Simulation summary

formula	symmetry	theory	remark	computed absorption onset relative to the band gap [eV]	direct absorption onset at α = 10 μm⁻¹ [eV]	α at 589 nm (direct transitions only) [per μm]	theoretical maximum power conversion efficiency of a 0.5 μm thick solar cell from direct absorption [%]
AgInAl₄Te₈	C2, no. 5	r2SCAN+rVV10 shifted to the HSE06 gap	-	0.61	2.83	2.3	19.1
K₃TbBi₂Te₆	C2/m, no. 12	r2SCAN+rVV10 shifted to the HSE06 gap	4f levels left out	0.18	2.54	0.00	11.7